Simulation summary

SCAN+rVV10 run on trigonal CaRu₂O₆(112̄0) slab (P3̄1m), film thickness 5.2 Å (remark: doubtful: it includes the strain energy of another functional's geometry) finished: surface formation energy = 0.88 J/m²
HSE06 run on hexagonal ordered Hf₀.₅Ti₀.₅N(112̄0) slab (P6₃/mmc), film thickness 4.6 Å (remark: doubtful: it includes the strain energy of another functional's geometry) finished: surface formation energy = 2.74 J/m²
SevenNet-0 (machine-learned potential) run on monoclinic SrIn₂I₄(1 1 0) slab (C2/m), film thickness 13.3 Å finished: surface formation energy = 0.11 J/m²
MS-PBEl run on orthorhombic KP(1 0 0) slab (P2₁2₁2₁), film thickness 12.0 Å (remark: doubtful: it includes the strain energy of another functional's geometry) finished: surface formation energy = 0.36 J/m²